Calculated properties

Calculations on C14H24Pb2 (C2/m) with PET-MAD-S 1.6+D3(BJ) (machine-learned potential) yield a volume of 11.1 Å³/atom.
Calculations on InAl5P2As4 (P3m1) (-1% biaxial strain in the (0001) plane) with r2SCAN yield a volume of 22.6 Å³/atom.
With PBEsol, we obtain for ZnGa6Al (P4/mmm) (under an applied pressure of 10 GPa) (remark: doubtful: it relaxed to a cell whose proportions differ from the given one's by over 8%) a volume of 15.1 Å³/atom.
With PBEsol+SOC, we obtain for Co3Al2Si (P4/mmm) (ferromagnetic) a density of states within about 0.4 eV of the Fermi level of 0.528 states/eV per atom, a largest spin moment on one atom of 0.481 μB and a largest orbital moment on one atom, in size of 0.015 μB.